Computed values

Formula	System	Functional	Remark	Equilibrium charge state for EF = E_VBM of a-InGa3Zn2O8 [e]	Equilibrium defect charge in the n-type limit, EF = EC of amorphous InGa3Zn2O8 [e]
N_O defect near the interface between amorphous HfO2 and the amorphous InGa3Zn2O8 beneath it	1.5 Å from interface 1 in a-InGa3Zn2O8, coordinated by 2 Ga and 1 Hf	HISS	one site in one model; shallow levels aren't counted; a nearby site is lower; a lower state of another sort isn't counted; includes a wider rearrangement of the stack; a more oxidized form may be more stable; its depth differs with its charge	5	-1
Zn on Al's site near the interface of amorphous Al2O3 on amorphous InGa3Zn2O8	1.3 Å into the amorphous Al2O3 from interface 2, at a site bonded to 4 O	HISS	one site in one model; shallow levels aren't counted	1	-1